Computed values

formula	symmetry	theory	result
InIr5Sc6	Immm	r²SCAN	average Bader charge of Sc 1.61 e; average Bader charge of Ir -1.84 e; average Bader charge of In -0.49 e
CsAsSe3	P21	r2SCAN+rVV10	effective hole mass 9° away from the [101] direction 1.4 m_e; b-axis hole effective mass 1.8 m_e; effective hole mass 20° away from the [10−1] direction 4.8 m_e
Ag2OsCl6	R-3	r2SCAN+rVV10	conduction-band effective mass parallel to the ab plane 3.6 m_e; conduction-band effective mass along c 1.6 m_e
Au4LaPt	R3m	r²SCAN	real part ε1 of the complex permittivity for 633 nm light -3.1; dielectric loss factor ε″ at 633 nm wavelength 19